compound & symmetry & functional & result \\
\hline
AlGaZn$_{2}$Li$_{4}$ & P-4m2 & r2SCAN & density 3.66 g/cc; formation energy ΔE$_{cp}$ relative to the most competing phases 1 meV atom⁻¹; energy of cohesion 2.24 eV per atom; total density of states (TDOS) at E$_{F}$ 0.23 per eV per atom \\
VCrAgO$_{3}$F$_{3}$ & Pnma & r2SCAN+U & density 4.63 g/cc \\